First-principles data

compound; space group; system; theory; result
tetragonal YGaCu₂O₂Se₂; P4mm, no. 99; -; DFT-PBEsol; volume 15 Å³ per atom
trigonal CdHg₃Zn₄Se₈; P3m1, no. 156; -1.6% biaxial strain in the (10-10) plane; DFT-r2SCAN; volume 26 Å³ per atom
orthorhombic AgPSe; Pnma, no. 62; +1.6% biaxial strain in the (001) plane; DFT-r2SCAN; calculated band gap 0.0 eV
MgAl2GeO6; P-3m1; -2.4% biaxial strain in the (0001) plane, other dimensions held; GW (G0W0 from HSE06); calculated smallest direct gap 3.998 eV
monoclinic KH₂PO₃S; Cm, no. 8; +3% biaxial strain in the (001) plane; vdW-DF; calculated band gap 4.3 eV
tetragonal KAlSe₂; I4/mcm, no. 140; -; DFT-PBEsol; bulk modulus 27 GPa
rhombohedral Zr₄Ir₂Co; R-3m, no. 166; at 8 GPa; optPBE-vdW; "density of states within about 0.2 eV of the Fermi level 0.733 states/eV per atom; spin polarisation near the Fermi level 20.39 %; largest spin moment on one atom 0.880 μB"
tetragonal MgPt₈; I4/mmm, no. 139; -; MACE-MPA-0 (machine-learned potential); formation energy -0.3 eV per atom